Simulation summary

formula & symmetry & system & method & remark & result \\
\hline
zinc-blende GaP & F-43m & vacancy of Ga, charge 0, spin 3/2, about Td symmetry, nucleus: P with 4 Ga at 2.36 to 2.38 Å, 3.9 Å from the atom with the most spin, mean of 12 alike & r²SCAN on HSE06 geometries & the isotropic part lacks core polarization & isotropic ³¹P hyperfine coupling constant 13.9 MHz; axial hyperfine parameter b of phosphorus-31 (with A∥ = a + 2b) 5.54 MHz \\
Mo2N (fcc metal with ordered N in half of its octahedral holes)(001) / bcc Mo(110) junction & - & listed bottom to top, common cell with 3:8 surface unit cells, peak strain 2.4%, successive crystals' close-packed directions rotated 8° & PBEsol & the same calculation in r2SCAN missed its lab check; an idealized interface & work of adhesion between Mo2N (bottom) and Mo (top) 3.91 J m⁻² \\